Simulation summary

When CaAuAs [P4/nmm] is calculated with hybrid DFT (HSE06), the calculated band-gap energy is 0.00 eV. When Zr2FeIr2CoAl2 [P-4m2] (on the lattice of Ti2FeIr2CoAl2) is calculated with DFT (r2SCAN), the calculated band-gap energy is 0.00 eV. We ran HSE06+D3(BJ) on C4N5S3 [P-1] (at 4 GPa) and found that its calculated band-gap energy is 0.00 eV. We ran DFT (PBEsol) on Ba2NiGe2O7 [P-421m] and found that its calculated band-gap energy is 0.00 eV. When VMo3B4 [Cmc2_1] (Cmc21 order with 50% unlike pairs) is calculated with hybrid DFT (HSE06), the calculated band-gap energy is 0.00 eV. When Na2TlInCl4 [Imma] is calculated with hybrid DFT (HSE06), the calculated band-gap energy is 3.25 eV. We ran hybrid DFT (HSE06) on CaPbTeO6 [P312] (on the lattice of SrPbTeO6) and found that its calculated band-gap energy is 3.28 eV. We ran HISS on YIn3AlN5 [R3m] and found that its calculated band-gap energy is 2.01 eV. We ran hybrid DFT (HSE06) on LaTaO4 [Cmc21] (+3% uniaxial strain along [100], other dimensions held) and found that its calculated band-gap energy is 4.66 eV. When Ag2CdGeTe3S [P1] (P1 order with 67% unlike pairs) is calculated with GW (G0W0 from HSE06), the calculated band-gap energy is 1.07 eV. When CO2 (carbon dioxide) [P4_2/mnm] (at 1 GPa) is calculated with DD-r2SCANH, the calculated band-gap energy is 11.64 eV. We ran DD-PBE0 on Ca3Sc2O6 [I4/mmm] (on the lattice of Ca3Ga2O6) and found that its calculated band-gap energy is 5.11 eV.